Simulation summary

DFT-HSE06 gives the Hᵢ–As_N complex in GaN (charge 0, spin 1/2, about Cs symmetry, nucleus: N with 4 Ga at 1.93 to 1.95 Å, 4.75 Å from the atom with the most spin, mean of 2 alike) (remark: this charge is never the stable one) a PAW-sphere p spin population of the atom of 0.005 electrons. DFT-HSE06 gives the V_O–Hf_Ge complex in alpha-quartz GeO₂ [P3₁21] (charge +1, spin 1/2, about C1 symmetry, nucleus: O with 2 Ge at 1.73 to 1.77 Å, 1.77 Å from the atom with the most spin) (remark: this charge is never the stable one) a PAW-sphere p spin population of the atom of 0.056 electrons.